baddeleyite-type HfO<sub>2</sub>, fluorine–calcium defect pair (F<sub>O</sub>–Ca<sub>Hf</sub>), charge 0, spin 1/2, on the O site with 3 Hf at a mean 2.08 Å, about C1 symmetry, nucleus: O with 2 Hf at 2.04 to 2.12 Å, 1 O at 2.13 Å and 1 Ca at 2.35 Å, with the most spin; r2SCAN on HSE06 geometries (remark: this charge is never the stable one; in a test radical the isotropic part was over 25% off the all-electron value); a<sub>iso</sub>(¹⁷O) -79.1 MHz; uniaxial hyperfine constant b of the oxygen-17 nucleus (A∥ = a + 2b) -91.7 MHz
monoclinic ZrO2 (space group P21/c), Ge on Zr's site next to interstitial O, charge +1, spin 1/2, about C1 symmetry, nucleus: O with 1 Ge at 1.86 Å and 2 Zr at 2.08 to 2.19 Å, 3.33 Å from the atom with the most spin; DD-PBE0 on HSE06 geometries; a<sub>iso</sub>(¹⁷O) -9.34 MHz; uniaxial hyperfine constant b of the oxygen-17 nucleus (A∥ = a + 2b) -7.52 MHz; ¹⁷O C<sub>Q</sub> -4.08 MHz; atomic spin population (Voronoi partitioning) 0.042 electrons
sapphire (Al<sub>2</sub>O<sub>3</sub>), nitrogen–calcium defect pair (N<sub>O</sub>–Ca<sub>Al</sub>), charge +1, spin 1/2, about C1 symmetry, nucleus: O with 3 Al at 1.85 to 2.13 Å, 2.18 Å from the atom with the most spin; PBEsol on HSE06 geometries (remark: this charge is never the stable one); a<sub>iso</sub>(¹⁷O) -78.7 MHz; uniaxial hyperfine constant b of the oxygen-17 nucleus (A∥ = a + 2b) -42.3 MHz; ¹⁷O C<sub>Q</sub> 3.41 MHz; atomic spin population (Voronoi partitioning) 0.263 electrons
HfZrO<sub>4</sub> (space group Pc), oxygen–tungsten defect pair (O<sub>i</sub>–W<sub>Hf</sub>), polar orthorhombic phase, Hf and Zr in alternate (001) planes, charge -1, spin 1/2, about C1 symmetry, nucleus: O with 1 W at 2.10 Å, 2 Zr at 2.22 to 2.38 Å and 1 Hf at 2.31 Å, 2.1 Å from the atom with the most spin; r2SCAN on HSE06 geometries (remark: in a test radical the isotropic part was over 25% off the all-electron value); a<sub>iso</sub>(¹⁷O) -4.74 MHz; uniaxial hyperfine constant b of the oxygen-17 nucleus (A∥ = a + 2b) -4.96 MHz
alpha-quartz SiO<sub>2</sub>, copper–sulfur defect pair (Cu<sub>i</sub>–S<sub>O</sub>), charge 0, spin 1/2, about C1 symmetry, nucleus: O with 2 Si at 1.64 Å and 1 Cu at 2.15 Å, 2.15 Å from the atom with the most spin; hybrid DFT (HSE06) (remark: this charge is never the stable one); a<sub>iso</sub>(¹⁷O) -10.6 MHz; uniaxial hyperfine constant b of the oxygen-17 nucleus (A∥ = a + 2b) -1.44 MHz; ¹⁷O C<sub>Q</sub> -4.82 MHz; EFG asymmetry parameter η 0.78; atomic spin population (Voronoi partitioning) 0.013 electrons; local s-channel spin population (PAW-sphere projection) 0.001 electrons
zircon-type HfSiO<sub>4</sub>, silicon–phosphorus defect pair (Si<sub>Hf</sub>–P<sub>Si</sub>), charge 0, spin 1/2, about C1 symmetry, nucleus: O with 2 Si at 1.66 to 1.77 Å and 1 Hf at 2.29 Å, 1.77 Å from the atom with the most spin; PBEsol on HSE06 geometries; a<sub>iso</sub>(¹⁷O) -82.7 MHz; uniaxial hyperfine constant b of the oxygen-17 nucleus (A∥ = a + 2b) -8.01 MHz; ¹⁷O C<sub>Q</sub> -4.72 MHz; atomic spin population (Voronoi partitioning) 0.055 electrons